Simulation summary

crystal  case  functional  remark  result
low-cristobalite SiO2(101) with 4.9 single silanol groups per square nanometre  reaction O-Hf(C5H5)(NMe2)2* + O3 → O-Hf(NMe2)2(C5H5O3)* (oxidant's insertion; following O-H* + HfCp(NMe2)3 → O-Hf(C5H5)(NMe2)2* + HNMe2; the grafted Hf is bonded to one O of the surface), periodic surface cell, 1.63 nm²  HSE06-D3(BJ)//r²SCAN+rVV10  not checked against measurements; an electron probably moves on adsorption; its electronic state is in doubt; the surface has already gained unpaired spins  binding energy before reaction (negative if bound) -0.42 eV
(2×1)-reconstructed Si(100) surface with each dimer atom capped by a single F  etch step (*Si)2(*SiF)Si• + HCl(g) → (*Si)2(*SiF)SiCl + H(g) (the dangling bond taking Cl from HCl), supercell cross-section 1.18 nm²  HSE06-D3(BJ)//r²SCAN+rVV10 with a ωB97M-V cluster correction  not checked against measurements  binding energy of the reactant to the surface (negative if bound) -0.29 eV; reaction energy from separated reactants to separated products 0.34 eV; energy of reaction from infinitely separated reactants to surface-bound products prior to desorption 0.36 eV; energy required to desorb the volatile reaction product -0.02 eV
β-Si3N4(0001) with 6.0 × 10^14 cm⁻² NH2 and 6.0 × 10^14 cm⁻² NH  etch step (*N)2(*NH)Si(NH2) + COF2(g) → (*N)2(*NH)SiF + NH2(COF)(g) (COF2 replacing NH2), 1.50 nm^2 surface supercell  rev-vdW-DF2//r²SCAN+rVV10  not checked against measurements  initial-state adsorption energy E_ads (negative values indicate binding) -0.54 eV; reaction energy from the separated reactants to the separated products -1.61 eV; energy change from the separated reactants to the products as adsorbed, desorption not included -2.24 eV; reaction energy of the product desorption step 0.64 eV
clean Si(001)-2×1  reaction SbH3(g) → SbH2* + H* (dissociative adsorption; SbH2 goes to the Si atom and H to the Ge atom) at the two atoms of one dimer (bare Si and bare Ge), 2.36 nm² cell  HSE06-D3(BJ)//r²SCAN+rVV10  not checked against measurements  binding energy before reaction (negative if bound) -1.24 eV; reaction energy relative to the separated reactants -2.38 eV